Compound & Symmetry & Case & Theory & Remark & Result \\
\hline
amorphous InGaZnO4 of low density (4.75 g/cm³) & - & O atom (neighbours Ga at 1.85 Å (which has 5 O), Ga at 1.85 Å (4 O), Zn at 2.08 Å (4 O)), defect-free, quenched sample 6, 1 eV broadening, energy scale calibrated to ZnO's measured peak & r2SCAN with a full core hole & not checked against measurements; a learned potential made the glass & peak cross-section of the O K-edge absorption (1st of 2 peaks) 1.27 Mb; peak cross-section of the O K-edge absorption (2nd of 2 peaks) 0.52 Mb \\
reaction Rh(CH2CHCHCH2)(Cp)* → Rh(CH2CHCHCH)(Cp)* + H* on Rh(111) precovered with 5.7 NH per nm² & - & in-plane cell area 1.57 nm² & r2SCAN+rVV10//rev-vdW-DF2 & the same calculation in rev-vdW-DF2 missed its lab check on clean surfaces' barriers; the slab's lower magnetic state isn't used; it binds differently on the clean surface & energy of the transition state less that on the clean surface, both relative to the gas 2.09 eV \\
OH-terminated α-cristobalite SiO2(101) with 4.9 single Si-OH groups per nm² & - & band of the antisymmetric deformation of CH3 bonded to Si (6 modes per cell) at the reacting site before the step O-SiMe3* + AlMe3 → O-AlMe2* + SiMe4 (earlier: SiMe3(NMe2) binds at O-H and loses NMe2 as HNMe2), in-plane cell area of 1.6 nm² & GGA-PBEsol & not checked against measurements & infrared intensity (per cell, field normal to the surface) 11 km/mol \\
AlN (aluminum nitride) & - & Si_Al–Sc_Al center, lowest-energy configuration for each charge state & DD-r2SCAN & not checked against measurements & relaxation volume (charge 0) 5.7 Å³; slope of the formation energy with tensile biaxial strain in the (001) plane (charge 0) -139 meV/%; slope of the formation energy with tensile strain under uniaxial stress along [100] (charge 0, minimum over orientations) -57 meV/%; slope of the formation energy with tensile strain under uniaxial stress along [100] (charge 0, maximum over orientations) -35 meV/% \\
monoclinic zirconia & P21/c, No. 14 & point defect Ni_Zr, charge +2, spin 1, about C1 symmetry, nucleus: Zr with 7 O at 2.03 to 2.38 Å, 2.38 Å from the atom with the most spin & HSE & hardly checked against measurements for such a metal; a lower, rearranged state exists; the isotropic part lacks core polarization & axial ⁹¹Zr hyperfine coupling b (A∥ = a + 2b) -0.43 MHz \\
alpha-Al2O3 & R-3c & N on O's site, net spin 1 μB at charge +4 and 0 μB at charge +3 & DD-r2SCAN & it has rearranged away from the named sites; the same atoms are lower as another defect; an unsure charge correction; such values missed their lab check & relaxation energy (charge +4, from the geometry of charge +3) 1.90 eV; Huang Rhys factor (charge +4, from the geometry of charge +3) 29; effective phonon energy (charge +4, along the +4/+3 configuration coordinate) 60 meV; relaxation energy (charge +3, from the geometry of charge +4) 2.01 eV; Huang Rhys factor (charge +3, from the geometry of charge +4) 30; effective phonon energy (charge +3, along the +4/+3 configuration coordinate) 61 meV \\
Si2N2O & Cmc21 & Mn on Si's site, net spin 4 μB at charge -1 and 5 μB at charge -2 & DD-r2SCAN & - & transition level above valence band (-1/-2) 4.37 eV; transition level below conduction band (-1/-2) 3.67 eV \\
wurtzite GaN & P63mc & F on N's site next to Mg on Ga's site, charge 0, spin 1/2, about C1 symmetry, nucleus: Ga with 3 N at 1.95 to 1.96 Å, with the most spin & DD-PBE0 on HSE06 geometries & this charge is never the stable one; the isotropic part lacks core polarization & isotropic ⁶⁹Ga hyperfine coupling a 2005 MHz; axial ⁶⁹Ga hyperfine coupling b (A∥ = a + 2b) 89.5 MHz \\
gas-phase dissociative ionization e⁻ + MoO2(NH2)(iPr-amd) → MoO2(iPr-amd)⁺ + NH2 + 2 e⁻ & - & iPr-amd: N,N'-diisopropylacetamidinato & ωB97M-V//ωB97X-D3(BJ) & not checked against measurements & thermochemical threshold energy at 0 K 9.86 eV \\
WSi2 & I4/mmm & B on Si's site & GGA-PBEsol & not checked against measurements & formation energy relative to that of B's most stable site (extreme Si-rich limit, where a native defect costs no energy) 0.42 eV \\
amorphous Ga-Zn oxide (Ga:Zn = 1:1) & - & Ga atom (bonded to 4 O; 2.94 Å from the defect) at an O vacancy (charge +2; the missing O was bonded to 2 Ga and 1 Zn; nearest metals Zn at 2.5 Å, Ga at 2.9 Å, Ga at 2.9 Å, Zn at 2.9 Å and Ga at 3.1 Å) & HSE06 on r2SCAN geometries & such values missed their lab check; a learned potential made the glass; includes a lasting rearrangement of the glass & quadrupole coupling C_Q of ⁷¹Ga -35.2 MHz \\
a free-standing (112) film of 8 cation layers cut from tetragonal (P42/nmc) HfO2 & - & indexed on a 3.6 × 3.6 × 5.2 Å cell, with 3 × (O replaced by 2 F) on each face per 36 Å² cell & one-shot HSE06 on r2SCAN+rVV10 orbitals and geometries & not checked against measurements; the bare film is only metastable; it may have no barrier to the lower form; only metastable & change in ionisation energy from the bare film (from the bulk band edge, mean of both faces) 3.82 eV \\
amorphous In-Ga-Zn-O (In:Ga:Zn = 5:1:6) & - & Zn atom (bonded to 3 O; to 4 O without the defect; 1.68 Å from the defect) at an O vacancy (charge 0; the missing O was bonded to 2 In and 2 Zn; nearest metals In at 1.7 Å, Zn at 1.7 Å, In at 2.4 Å, Zn at 2.7 Å and Zn at 3.1 Å) & r²SCAN & such values missed their lab check; a learned potential made the glass & quadrupole coupling C_Q of ⁶⁷Zn 29.3 MHz; field-gradient asymmetry η 0.24 \\
RuO4 on bare La2O3(0001) in its hexagonal polymorph & - & intact molecule, surface coverage 0.83 nm^-2 & r2SCAN+rVV10 & not checked against measurements & adsorption energy (negative if bound) -1.29 eV \\
amorphous Ga-Zn oxide (Ga:Zn = 1:5) & - & O atom (bonded to 1 Ga and 2 Zn; 2.17 Å from the defect) at interstitial H (charge -1; as a hydroxyl; nearest metals Ga at 2.3 Å, Zn at 2.6 Å, Zn at 2.7 Å, Ga at 2.7 Å and Ga at 3.4 Å) & HSE06 on r2SCAN geometries & such values missed their lab check; a learned potential made the glass; metals trap two of the electrons, and in HSE06 such forms are almost never as stable as charge +1 & quadrupole coupling C_Q of ¹⁷O 4.83 MHz \\
Ti–N bond cleavage in Ti(OH)3-NHTi(OH)3 (a cluster model of an oxidized titanium nitride surface) by HBr in aqueous solution & - & 1 M pre-complexed etchant, +3 explicit H2O, new metal-ligand bond forms first & ωB97M-V/SMD//B3LYP-D4 & this method missed its lab check; no saddle was found, so a constrained structure stands in for it; includes the metal's uptake of water; the metal may hold too few waters; forms with a further bridge, which can be much lower, were left out & Gibbs energy of the second transition state relative to the separated reactants (Ti-N breaks, 25 °C) -31.1 kJ/mol \\